Calculated properties

compound  symmetry  system  method  result
K2As3 (potassium arsenide)  #70  (101)-oriented surface  r2SCAN meta-GGA  ionization potential (IP) 3.26 eV
ZnTiN2 (zinc titanium nitride)  #26  -  HSE06 hybrid DFT  calculated band gap 2.24 eV
HfOsIrAl  F-43m  -  r2SCAN meta-GGA  magnetic moment per atom 0.00 μB per atom
Ca3HfSnO7 (calcium hafnium tin oxide)  #26  (110)-oriented surface  r2SCAN meta-GGA  specific surface energy 1.26 J/m^2